bare Pt(111), reaction Ru(tmm)(CO)3 → C7H5O3Ru* + H* (by C-H scission; Ru(tmm)(CO)3 = tricarbonyl(trimethylenemethane)ruthenium) at a full inhibitor layer of ethanol (bound by EtOH → C2H5O* + ½ H2; 4.2 per nm²), 1.67 nm² cell, gas at 10 Pa
functional: transition-state theory on r2SCAN+rVV10
remark: not checked against measurements; the reference layer relaxed to a lower form; with estimated vibrations
log10 of the pre-exponential factor for the reaction from the adsorbed state in s⁻¹ at 250 °C: 11.8
decadic logarithm of the rate coefficient in s⁻¹ for reaction out of the adsorbed state at 250 °C: -4.7

I in place of one Al atom in the top plane of the Al-terminated Al3Ti(110) surface, I relaxes off the site
functional: RPBE on rescaled rev-vdW-DF2 geometries
remark: the same calculation in rev-vdW-DF2 missed its lab check on pure metals
E_sub (I from HI(g) − ½H2(g), Al to Al(s)): -0.22 eV
energy change on moving the impurity to this site from an equivalent site 5.4 Å below the surface: -2.71 eV

4H-silicon carbide, Zn interstitial defect, 4H, q = +2, without phonon-carrier scattering, isotropic average
functional: r2SCAN + T-matrix and Boltzmann transport
remark: this method missed its lab check on dopants that give free carriers; the defect's scattering is probably a little low; rough, as it's largely extrapolated to long waves
κ_L at room temperature with 1 × 10²¹ defects/cm³: 67.4 W/(m K)

otherwise H-passivated Si(110) surface, reaction Ge2H6(g) → GeH3* + GeH3* (dissociative adsorption; GeH3 goes to the Si atom and GeH3 to the Ge atom) at two bonded surface atoms (bare Si and bare Ge), 1.25 nm² surface cell
functional: HSE06-D3(BJ)//r2SCAN+rVV10 with a ωB97M-V cluster correction
remark: not checked against measurements; other bonds change too; the product isn't quite the equation's
reaction energy from separated reactants to product: -1.04 eV

Ru3Al2B2 (#65), geometry optimized at the r²SCAN level, axis convention c < a < b
functional: r2SCAN
areal ballistic conductance for transport normal to the (111) plane: 0.554 ×10¹⁵ S/m²

Si (silicon), substitutional O, charge +1, C2v symmetry, local vibrational mode: the 2nd highest of 2
functional: r2SCAN
fraction of the mode's kinetic energy on a Si atom 1.71 Å from the defect's O atom (larger fraction of 2 such atoms): 0.37
fraction of the mode's kinetic energy on a Si atom 1.71 Å from the defect's O atom (smaller fraction of 2 such atoms): 0.37
fractional contribution of the defect's oxygen atom to the kinetic energy of the mode: 0.14

amorphous InGaZnO4 of low density (5.24 g/cm³), Zn atom (bonded to 4 O at 1.94 to 2.05 Å), defect-free, quenched sample 1
functional: LAK on r2SCAN geometries
remark: such values missed their lab check; a learned potential made the glass
⁶⁷Zn C_Q: 20.9 MHz

dissociation of MoF3Cl3 into MoF3Cl2 and Cl in the gas phase
functional: CCSD(T)//ωB97X-D3(BJ)
remark: not checked against measurements; some of this molecule's thresholds have a large triples correction
bond dissociation energy (BDE) at 0 K: 1.60 eV

a-InGaZnO (In:Ga:Zn = 3:2:1), Ga atom (bonded to 4 O; 3.03 Å from the defect) at an O vacancy (charge 0; the missing O was bonded to 2 In and 1 Ga; nearest metals In at 1.8 Å, In at 2.3 Å, Ga at 2.6 Å, Ga at 3.0 Å and Ga at 3.3 Å)
functional: r2SCAN
remark: such values missed their lab check; a learned potential made the glass; it may ionize in a larger cell
gallium-71 quadrupolar coupling C_Q: -10.2 MHz
electric field gradient asymmetry parameter: 0.55

wurtzite GaN with Sc on 25% of the cation sites, (0001) film at 0% biaxial strain, one quasi-random Ga36Sc12N48 cell
functional: r2SCAN+rVV10
mean Ga charge state from Bader partitioning, positive for electron loss: 1.65 e
mean Sc charge state from Bader partitioning, positive for electron loss: 1.90 e
mean N charge state from Bader partitioning, positive for electron loss: -1.71 e

a-In-Ga-O (cation ratio In:Ga = 1:5), In atom (bonded to 5 O; 3.74 Å from the defect) at interstitial H (charge +1; as a hydroxyl; nearest metals Ga at 2.5 Å, Ga at 2.5 Å, Ga at 2.7 Å, Ga at 2.8 Å and Ga at 3.1 Å)
functional: LAK on r2SCAN geometries
remark: such values missed their lab check, which had only other elements; a learned potential made the glass
quadrupole coupling constant C_Q of ¹¹⁵In: -320 MHz

a-InGaZnO (In:Ga:Zn = 1:4:1), Zn atom (bonded to 4 O; 2.62 Å from the defect) at interstitial H (charge -1; as a hydroxyl; nearest metals Ga at 2.4 Å, Zn at 2.6 Å, In at 2.8 Å, In at 2.9 Å and Ga at 3.2 Å)
functional: r2SCAN
remark: such values missed their lab check; a learned potential made the glass; metals trap two of the electrons, and in HSE06 such forms are almost never as stable as charge +1
⁶⁷Zn C_Q: 25.3 MHz
electric field gradient asymmetry parameter: 0.61

La-doped monoclinic Hf0.75Zr0.25O2 (P21/c) with La on 6.25% of cation sites and charge-compensating vacancies on 1.56% of O sites, stress-free, Hf23Zr7La2O63 SQS supercell, one configuration
functional: HSE06
remark: not checked against measurements
mean electronic dielectric constant: 4.30

Pd_5 cluster on the clean TiN(100) surface, before reaction with the surface
functional: PBEsol
remark: the same calculation in r2SCAN+rVV10 missed its lab check
energy of the heaped or upright form less the flat-lying form: -0.71 eV

gaseous HfCl4(NCMe), name: (acetonitrile)tetrachlorohafnium
functional: ωB97M-V without VV10//ωB97X-D3(BJ)
remark: not checked against measurements
orientationally averaged static electronic polarizability: 18.8 Å3

anatase TiO2 (I41/amd), Sn on Ti's site, charge +1, spin 1/2, about C2v symmetry, nucleus: O with 2 Ti at 2.13 Å and 1 Sn at 2.19 Å, with the most spin
functional: DD-PBE0 on HSE06 geometries
isotropic ¹⁷O hyperfine constant A_iso: -41.5 MHz
¹⁷O dipolar hyperfine coupling T (A∥ = a_iso + 2T): -122 MHz
¹⁷O quadrupole coupling constant: -12.5 MHz
local spin population from Voronoi analysis: 0.827 electrons